DFT results

compound, symmetry, method, volume [Å³ per atom]
PbHgSeTe, No. 156, revTPSS, 37.2